Calculated properties

* gamma-GeSe (P6₃mc): r2SCAN+D4 density 5.26 g/cm³, energy above competing phases -9 meV/atom; vs experiment: GeSe (orthorhombic, Pnma): density 5.6 g/cm³ (298 K)
* K2CdGeO4 (I-4): DFT (r2SCAN) density 4.10 g/cm³, energy above competing phases 1 meV/atom, cohesive energy 4.01 eV/atom